First-principles data

PdTi4S8 (F-43m); DFT-r2SCAN; sunlight absorbed by an opaque piece: 60 %; daylight through a 10 nm film: 40 %; mean interband ε2 from 800 to 2500 nm: 16
La2SiTe (R-3m); r2SCAN+rVV10; sunlight absorbed by an opaque piece: 63 %; daylight through a 10 nm film: 45 %; width of hyperbolic range: 0.00 eV; mean interband ε2 from 800 to 2500 nm: 13